C24H30Ho2O18P6 (space group P-1) was studied in r2SCAN+rVV10, where its hole mass (at 4° from b) equals 2.1 m_e, its hole mass (along [10−1]) equals 24 m_e and its hole mass (at 19° from [1−11]) equals 31 m_e.